{"compound": "K2Se3", "space_group": "Cmc2_1", "method": "r²SCAN", "remark": "signs depend on the cell's orientation", "SHG coefficient d31 [pm/V]": -276, "SHG coefficient d33 [pm/V]": -246, "SHG coefficient d32 [pm/V]": -7.13}
{"compound": "Ga2Te3", "space_group": "Cc", "method": "r²SCAN", "remark": "signs depend on the cell's orientation", "SHG coefficient d33 [pm/V]": 293, "SHG coefficient d12 [pm/V]": 121, "SHG coefficient d11 [pm/V]": -94.2, "SHG coefficient d32 [pm/V]": -86.2, "SHG coefficient d31 [pm/V]": -69.3, "SHG coefficient d13 [pm/V]": 5.21}
{"compound": "ScP3O9", "space_group": "Cc", "method": "r²SCAN", "remark": "signs depend on the cell's orientation", "SHG coefficient d32 [pm/V]": -0.83, "SHG coefficient d11 [pm/V]": -0.48, "SHG coefficient d33 [pm/V]": 0.26, "SHG coefficient d31 [pm/V]": 0.22, "SHG coefficient d13 [pm/V]": 0.16, "SHG coefficient d12 [pm/V]": -0.05}
{"compound": "VHgAgO4", "space_group": "C2", "method": "r²SCAN", "remark": "signs depend on the cell's orientation", "SHG coefficient d22 [pm/V]": -10.6, "SHG coefficient d23 [pm/V]": 7.31, "SHG coefficient d16 [pm/V]": 5.94, "SHG coefficient d14 [pm/V]": -0.98}
{"compound": "Lu2Ba2O5", "space_group": "Ima2", "method": "r²SCAN", "remark": "signs depend on the cell's orientation", "SHG coefficient d33 [pm/V]": 3.03, "SHG coefficient d31 [pm/V]": -1.58, "SHG coefficient d32 [pm/V]": -1.56}
{"compound": "zinc-blende ZnS", "method": "r²SCAN", "remark": "signs depend on the cell's orientation", "SHG coefficient d14 [pm/V]": 9.97}
{"compound": "NaI3O8", "space_group": "P-4", "method": "r²SCAN", "remark": "signs depend on the cell's orientation", "SHG coefficient d14 [pm/V]": 5.74, "SHG coefficient d31 [pm/V]": 3.59}
{"compound": "half-Heusler BiPdLa", "method": "r²SCAN", "remark": "signs depend on the cell's orientation", "SHG coefficient d14 [pm/V]": -542}
{"compound": "LiKN2H4S2O6", "space_group": "P2_1", "method": "r²SCAN", "remark": "signs depend on the cell's orientation", "SHG coefficient d14 [pm/V]": -0.16, "SHG coefficient d22 [pm/V]": 0.15, "SHG coefficient d16 [pm/V]": -0.15, "SHG coefficient d23 [pm/V]": 0.09}
{"compound": "Mg2TeSe", "space_group": "P3m1", "method": "r²SCAN", "remark": "signs depend on the cell's orientation", "SHG coefficient d33 [pm/V]": -4.16, "SHG coefficient d31 [pm/V]": 2.70, "SHG coefficient d22 [pm/V]": -0.83}
{"compound": "Ga4Ca3O9", "space_group": "Cmm2", "method": "r²SCAN", "remark": "signs depend on the cell's orientation", "SHG coefficient d32 [pm/V]": -0.59, "SHG coefficient d33 [pm/V]": 0.58, "SHG coefficient d31 [pm/V]": -0.10}
{"compound": "Ba4Zr3TiO12", "space_group": "I4mm", "method": "r²SCAN", "remark": "signs depend on the cell's orientation", "SHG coefficient d33 [pm/V]": 2.31, "SHG coefficient d31 [pm/V]": 1.37}
{"compound": "Sn2BaO3", "space_group": "C2", "method": "r²SCAN", "remark": "signs depend on the cell's orientation", "SHG coefficient d22 [pm/V]": -7.32, "SHG coefficient d14 [pm/V]": -2.94, "SHG coefficient d23 [pm/V]": -2.55, "SHG coefficient d16 [pm/V]": -0.14}
{"compound": "CuTl2AsO4", "space_group": "P2_1", "method": "r²SCAN", "remark": "signs depend on the cell's orientation", "SHG coefficient d22 [pm/V]": 9.31, "SHG coefficient d16 [pm/V]": -2.13, "SHG coefficient d23 [pm/V]": 1.73, "SHG coefficient d14 [pm/V]": -0.58}
{"compound": "CsIO3", "space_group": "Pmn2_1", "method": "r²SCAN", "remark": "signs depend on the cell's orientation", "SHG coefficient d33 [pm/V]": 5.38, "SHG coefficient d31 [pm/V]": 5.29, "SHG coefficient d32 [pm/V]": 0.04}
{"compound": "SnTeO4", "space_group": "Pnc2", "method": "r²SCAN", "remark": "signs depend on the cell's orientation", "SHG coefficient d33 [pm/V]": 5.86, "SHG coefficient d32 [pm/V]": -5.51, "SHG coefficient d31 [pm/V]": 1.56}
{"compound": "MgRbBO3", "space_group": "P2_13", "method": "r²SCAN", "remark": "signs depend on the cell's orientation", "SHG coefficient d14 [pm/V]": 0.27}
{"compound": "NbMgYBaO6", "space_group": "P1", "method": "r²SCAN", "remark": "signs depend on the cell's orientation", "SHG coefficient d33 [pm/V]": 0.77, "SHG coefficient d32 [pm/V]": 0.62, "SHG coefficient d16 [pm/V]": -0.21, "SHG coefficient d14 [pm/V]": -0.10}
{"compound": "NbSnScO6", "space_group": "P4_2nm", "method": "r²SCAN", "remark": "signs depend on the cell's orientation", "SHG coefficient d33 [pm/V]": -3.10, "SHG coefficient d31 [pm/V]": -1.96}
{"compound": "Al2CuAgO4", "space_group": "P-6m2", "method": "r²SCAN", "remark": "signs depend on the cell's orientation", "SHG coefficient d22 [pm/V]": 2.02}
{"compound": "Hg2MgTe3", "space_group": "Cmc2_1", "method": "r²SCAN", "remark": "signs depend on the cell's orientation", "SHG coefficient d33 [pm/V]": 162, "SHG coefficient d32 [pm/V]": -71.0, "SHG coefficient d31 [pm/V]": -65.2}
{"compound": "Nb2Ba4TeO12", "space_group": "R3m", "method": "r²SCAN", "remark": "signs depend on the cell's orientation", "SHG coefficient d33 [pm/V]": 3.54, "SHG coefficient d22 [pm/V]": -1.79, "SHG coefficient d31 [pm/V]": 1.60}
{"compound": "ordered Cd0.5Zn0.5S", "space_group": "P-4m2", "method": "r²SCAN", "remark": "signs depend on the cell's orientation", "SHG coefficient d31 [pm/V]": -12.7}
{"compound": "RbCaCO3F", "space_group": "P-62m", "method": "r²SCAN", "remark": "signs depend on the cell's orientation", "SHG coefficient d11 [pm/V]": 1.18}